transition-state theory on optB88-vdW//r²SCAN+rVV10 gives the reaction CCTBA → Co2(CO)5(C6H10)* + CO* (CCTBA = dicobalt hexacarbonyl tert-butylacetylene) on Ru(0001) (clean surface) (lateral cell area 1.01 nm², under 10 Pa of gas) (remark: r2SCAN+rVV10 missed its lab check on sticking probabilities; a lower path may exist; the adsorbed molecule has a nearly broken bond; with estimated vibrations) a lg(k/s⁻¹) for the reaction starting from the adsorbed state, 250 °C of 10.4. RPBE predicts that vacant O site near the boundary between non-crystalline HfO₂ and non-crystalline In₃GaZn₂O₈ (1.4 Å into the amorphous HfO2 from interface 2, total charge 0, reaction: the O vacancy + H2 → 2 H on its cations) (remark: one path at one site in one model; the H2 is bound to the site; not checked against measurements) has an energy at the top of the minimum-energy path relative to the unreacted neutral site and isolated H₂ of 1.54 eV and a final-state energy, EFS, with the bare neutral site and H₂ in the gas phase as the energy zero of 0.44 eV. rev-vdW-DF2 predicts that Mo(NH₃)(PF₃)₅ bound to the (001) face of β-Mo₂N terminated by both molybdenum and nitrogen has a nearest surface Mo distance from adsorbate F of 2.44 Å, a longest intra-adsorbate Mo-P bond length of 2.37 Å, a longest intra-adsorbate F-P bond length of 1.65 Å and a molybdenum–nitrogen bond length in the adsorbate of 2.33 Å. DD-RSH-CAM predicts that Zr on Ga's site in zinc-blende GaSb (F-43m) (remark: this method missed its lab check) has a max. stable charge state q of 1 e and a lower end of the stable charge-state range of -1 e. DD-PBE0 on HSE06 geometries gives As_N in β-silicon nitride (charge +1, spin 1/2, on the N site with 3 Si at a mean 1.73 Å, about C3h symmetry, nucleus: As with 3 Si at 2.18 Å, part of the defect and with the most spin) (remark: this charge is never the stable one; the isotropic part lacks core polarization) an isotropic hyperfine coupling to arsenic-75 of 131 MHz and a ⁷⁵As dipolar hyperfine coupling A_dip (A∥ = A_iso + 2A_dip) of 256 MHz. CCSD(T)//ωB97X-D3(BJ) gives the gas-phase dissociative ionization e⁻ + ZrMe2 → ZrMe⁺ + CH3 + 2 e⁻ (remark: not checked against measurements; a ground state's spin is unsure) a 0 K thermochemical threshold energy of 9.12 eV. rev-vdW-DF2//r²SCAN+rVV10 predicts that the reaction PH3(g) → PH2* + H* (dissociative adsorption) at the two atoms of one dimer (bare Si and bare Si) on clean Si(001)-2×1, with one Ga atom just under the site (2.36 nm² cell) (remark: r2SCAN+rVV10 missed its lab check on barriers) has an apparent barrier referenced to separated reactants of -0.41 eV and a ΔE‡_rev of 1.65 eV. rev-vdW-DF2 gives CH₂OH/Rh(111) (remark: this method missed its lab check) a formation energy w.r.t. CH₄(g) + H₂O(g) + H₂(g) of 0.90 eV. ωB97M-V/SMD//B3LYP-D4 predicts that H₃PO₄-assisted hydrolysis of the Si-O bond in SiF₃-OB(OH)₂ (a borosilicate glass cluster model) in aqueous solution (associative pathway, 3 additional explicit waters, etchant concentration 1 mol/L) (remark: this method missed its lab check; the change with temperature is unreliable) has a Gibbs energy of activation at 80 °C taken as the largest increase from the reactants or any preceding minimum of 55.2 kJ/mol, a lg(k/s⁻¹) per bond from Eyring theory at 80 °C and c(etchant) = 1 mol/L of 4.7, a Gibbs energy of activation at 160 °C taken as the largest increase from the reactants or any preceding minimum of 73.0 kJ/mol and a lg(k/s⁻¹) per bond from Eyring theory at 160 °C and c(etchant) = 1 mol/L of 4.2. HSE06 predicts that Si_Hf–v_O in ordered Hf₀.₅Zr₀.₅O₂ (Pc) (alloy with ordered site occupancies, energetically preferred defect structure taken separately for each charge) (remark: not checked against measurements) has a lowest principal elastic dipole moment at charge 0 (positive sign: defect expands the lattice) of 3.2 eV, a P2 (q = 0), elastic dipole tensor eigenvalue with P1 ≤ P2 ≤ P3 (positive for expansion) of 6.5 eV and an elastic dipole tensor, max. principal value (q = 0, > 0 for expansion) of 10.2 eV. ωB97M-V//ωB97X-D3(BJ) predicts that gaseous PI3 (name: phosphorus triiodide) (remark: not checked against measurements) has an adiabatic ionization energy (AIE) of 8.73 eV, a vertical EA of 1.05 eV, an adiabatic electron affinity (EA_a) of 1.96 eV and a first VDE of the corresponding monoanion of 3.07 eV. r²SCAN+rVV10 + harmonic transition-state theory on rescaled rev-vdW-DF2 geometries and vibrations predicts that inward fluorine diffusion at TaSi₂(10-12) (Si-terminated) (F areal density 1.0 nm⁻², initial state: most stable surface site, final state: most stable subsurface site no deeper than 2.15 Å) (remark: not checked against measurements) has a log₁₀(k/s⁻¹) at 200 °C of -24.6, a log₁₀(k/s⁻¹) at 300 °C of -18.2 and a log₁₀(k/s⁻¹) at 400 °C of -13.7. transition-state theory on rev-vdW-DF2//r²SCAN+rVV10 predicts that the reaction O-H* + Hf(OiPr)4 → O-Hf(OiPr)3* + iPrOH (Hf(OiPr)4 = tetraisopropoxohafnium) at a full inhibitor layer of acetic acid (bound by AcOH + OH* → C2H3O2* + H2O; 3.4 per nm²), less one molecule per cell, on a-SiO₂ with a surface OH coverage of 4.1 per nm² (lateral cell area 1.45 nm², under 10 Pa of gas) (remark: not checked against measurements; one patch of a glass that a learned potential made; the separated products may be too high; the slab has a lower form; with estimated vibrations) has an Arrhenius activation energy for desorption of the gaseous product at 250 °C of 0.70 eV and a log10(k_des/s⁻¹) of the gaseous product at 250 °C of 10.8. r²SCAN+rVV10 gives the reaction SiH2Cl2(g) → SiHCl2* + H* (dissociative adsorption) at neighbouring atoms of two dimers in one row (bare Ge and bare Ge) on clean Si(001)-2×1 (2.36 nm² cell) a TS distance between the Si and Ge atoms that become bonded of 2.69 Å, a TS distance between the H and Ge atoms that become bonded of 1.87 Å, a d(Si–H) at the TS (bond cleaved) of 1.65 Å and a lower limit of the transition-state imaginary frequency of 105 1/cm. PBEsol + Boltzmann transport predicts that D023 zirconium trialuminide (D0₂₃ structure) (remark: the same calculation in r2SCAN missed its lab check) has an electron mean free path in the a direction at 295 K, as the ρλ product over the electron-phonon resistivity of 19.7 nm, an electron mean free path λ along c at 295 K, from the ρλ product and the phonon-limited resistivity of 18.5 nm, a current-weighted electron mean free path along the a axis at 295 K of 20.6 nm and a current-weighted electron mean free path along the c axis at 295 K of 19.9 nm. r²SCAN predicts that aluminum nitride (P6₃mc) (wurtzite, uniaxial tension along [0001], all other stress components relaxed) has a transverse strain ε_[2-1-10] under an applied tensile strain of 15% of -1.3 %, a transverse strain ε_[2-1-10] under an applied tensile strain of 15.8% of -1.3 %, a transverse strain ε_[2-1-10] under an applied tensile strain of 17.5% of -1.2 % and a transverse strain ε_[2-1-10] under an applied tensile strain of 20% of -1.0 %. LDA predicts that wurtzite AlN with B on 4.17% of the cation sites and Gd on 4.17% of the cation sites (stress-free, one quasi-random Al44B2Gd2N48 cell, single domain) (remark: not checked against measurements) has a piezoelectric coefficient e33 of 1.65 C/m², a piezoelectric coefficient e31 of -0.63 C/m², a piezoelectric coefficient e15 of -0.39 C/m² and a piezoelectric modulus e31,f of a laterally clamped film of -1.19 C/m². r²SCAN ΔSCF on r²SCAN+rVV10 geometries predicts that an O atom (in F4HOW; bonded to H and W, and to Ga of the surface) of the adsorbed product of the step O-WF5* + H2O → O-WF4(OH)* + HF (earlier: WF6 binds at O-H and loses F as HF) on amorphous InGaZnO4 with 6.9 OH per nm² (coverage 0.86 per nm²) (remark: its lab check passed, but had no case like this; one small patch, and a learned potential made the glass; the surface is metastable, as it has a lower form; the product may have lower forms) has an O 1s BE (vs. E_vac of the adsorbate-free surface, one-point calibration to experiment) of 537.72 eV, a XPS chemical shift of O 1s from the substrate component of 3.18 eV, an initial-state contribution to the O 1s core-level shift relative to the substrate peak of 1.77 eV and an O 1s XPS shift due to final-state effects, measured from the substrate's own peak of 1.41 eV. PBEsol + dilute-defect thermodynamics predicts that Al_Mo in Al₅Mo (R-3c) (remark: not checked against measurements) has an effective defect formation energy E_f,eff from the local Arrhenius slope of concentration at 300 °C, stoichiometric compound of 0.90 eV, an apparent activation energy of defect formation at 300 °C for a 0.2 at.% Al excess of 0.00 eV and an apparent activation energy of defect formation at 300 °C for a 0.2 at.% Mo excess of 3.11 eV. HSE06-D3(BJ)//r²SCAN+rVV10 gives the reaction SiHCl* → SiH* + Cl* (decomposition of an adsorbed fragment; the group's Cl moves to a surface Si atom that is two bonds from its site) bridging the two atoms of one dimer (Si and Si) on otherwise adsorbate-free Si(001)-(2×1) (2.36 nm² slab cell) (remark: r2SCAN+rVV10 missed its lab check on barriers) a forward activation energy of 0.82 eV and a ΔE‡_rev of 0.70 eV. r²SCAN-D4//ωB97X-D3(BJ) predicts that the gas-phase ion-pair formation e⁻ + HNsBu2 → CH3CH2CHNHCH(CH3)CH2CH3⁺ + CH3⁻ + e⁻ (parent molecule: di-sec-butylamine) (remark: not checked against measurements) has a 0 K thermochemical threshold energy of 8.21 eV. r²SCAN+rVV10 gives wurtzite AlN with substitutional Si (8.33% of cations) and substitutional C (8.33% of anions) (fully relaxed, single Al₄₄Si₄C₄N₄₄ SQS) (remark: this method missed its lab check) an electromechanical coupling coefficient k_t² of 6.7 %. HSE06 on r²SCAN+rVV10 geometries gives wurtzite GaN doped with 8.33% La on the cation sites ((0001) epitaxial film, biaxial strain of +3%, alloy modelled by one Ga₄₄La₄N₄₈ SQS, spatially uniform P reversal passing through hexagonal BN-like layers) a calculated bandgap energy (at the transition state) of 2.55 eV. LAK on r²SCAN geometries gives an O atom (bonded to 1 In and 3 Zn; 3.47 Å from the defect) at an O vacancy (charge 0; the missing O was bonded to 2 In and 2 Zn; nearest metals Zn at 1.6 Å, In at 2.0 Å, Zn at 2.2 Å, In at 2.6 Å and Zn at 2.7 Å) in amorphous In-Zn oxide (In:Zn = 1:3) (remark: such values missed their lab check; a learned potential made the glass; it may ionize in a larger cell) a ¹⁷O quadrupolar coupling constant C_Q of -1.54 MHz.